Calculated properties

When VW₂Se₆ (space group C2/m) is calculated with HSE06, the maximum site-projected spin moment is 1.340 Bohr magnetons. We ran EAM (force field) on TaZr₅ (space group P-62m) and found that its elastic stiffness coefficient c44 is 28.85 GPa, its Poisson's ratio ν_H in the Hill approximation is 0.366, its longitudinal sound speed in the polycrystalline material is 4.271 km s⁻¹, its aggregate shear-wave velocity V_S is 1.961 km s⁻¹ and its Debye temperature Θ_D from the average sound velocity is 233.6 K. When HfZrTiTe6 (space group Cm) (+2% uniaxial strain along [010]) is calculated with TPSS, the density of states N(E) averaged over approximately E_F ± 0.2 eV is 0.346 states/eV per atom. When CoCa₃O (space group Pm-3m) (spin-parallel state) is calculated with r2SCAN, the magnetization M is 0.15 μ_B/atom. We ran r2SCAN on NiLaLi₂ (space group Cmcm) and found that its atomic volume is 20.5 Å³/atom. We ran PBEsol+SOC on AlB2-type plutonium diboride (+2% [0001] uniaxial strain) (remark: not the ground state) and found that its density of states N(E) averaged over approximately E_F ± 0.2 eV is 1.351 states/eV per atom, its maximum site-projected spin moment is 3.169 Bohr magnetons and its largest magnitude of the atomic orbital moment μ_L is 1.708 Bohr magnetons. When CaMgSn2Al (space group I-4m2) is calculated with optB88-vdW, the density of states N(E) averaged over approximately E_F ± 0.2 eV is 0.335 states/eV per atom. We ran HSE06+D3(BJ) on zirconium triselenide (ZrSe₃) (space group Cmcm) and found that its calculated minimum direct energy gap is 1.291 eV.